Within r2SCAN+rVV10//rev-vdW-DF2, the reaction Zn(C2H5)2* → Zn(C2H5)* + C2H5* on Ir(111) precovered with 1.9 hfac per nm² (1.61 nm² cell, hfac: hexafluoroacetylacetonate) (remark: the same calculation in rev-vdW-DF2 missed its lab check on clean surfaces' barriers; further bonds break past the saddle) is found to have a barrier height from the adsorbed reactant to the transition state of 0.04 eV and an energy of the activated complex relative to the reactant in the gas phase of -2.55 eV. A Ga atom (bonded to 4 O; 3.88 Å from the defect) at an O vacancy holding two H (charge 0; as two H on metals; the missing O was bonded to 1 In and 2 Ga; nearest metals Ga at 2.0 Å, Ga at 2.2 Å, In at 2.3 Å, Ga at 2.8 Å and Ga at 3.5 Å) in amorphous In-Ga oxide (In:Ga = 1:2) was studied in DFT-r2SCAN (remark: not checked against measurements; a learned potential made the glass; with the core hole its sign may differ), where its Ga 1s BE shift (initial state only) vs. mean Ga BE of the defect-free film equals -0.01 eV and its initial-state Ga 1s core-level binding energy shift relative to the same atom in the defect-free structure equals -0.18 eV.